Simulation summary

According to HSE06 hybrid DFT, an As_i^× center in Ta2Nb2As5P3 (space group Cm, #8) (36-atom cell, from the pure elements) (remark: doubtful: it includes the strain energy of another functional's geometry) has a formation energy of 4.26 eV.

According to OFR2, an O_i^× center in CrNbCN (space group P4/mmm, #123) (32-atom cell, from the pure elements) (remark: doubtful: it includes the strain energy of another functional's geometry) has a formation energy of 2.11 eV.

According to DFT (PBEsol), an In_Sc^× center in Sc3Ru2In3 (space group P31m, #157) (24-atom cell, from the pure elements) has a formation energy of 1.27 eV.

At the DFT (PBEsol) level, a Zr_i^× center in HfZrSnN (space group P-6m2, #187) (32-atom cell, from the pure elements) shows a formation energy of 5.86 eV.

According to r2SCAN+D4, a V_P^× center in Al3N2P (space group I-4m2, #119) (54-atom cell, from the pure elements) has a formation energy of 1.20 eV.

At the r2SCAN meta-GGA level, a V_La^× center (14-fold site) in La9Co2Sn3 (space group P-3m1, #164) (28-atom cell, from the pure elements) shows a formation energy of 1.98 eV.

According to mBEEF, a neutral Sb-on-In antisite in InAl3P2Sb2 (space group Cmm2) (32-atom cell, from the pure elements) (remark: doubtful: it includes the strain energy of another functional's geometry) has a formation energy of 1.61 eV.

At the vdW-DF-cx level, a Fe_Rh^× center in BaFeRhP2 (space group I-4m2, #119) (25-atom cell, from the pure elements) (remark: doubtful: it includes the strain energy of another functional's geometry) shows a formation energy of 0.10 eV.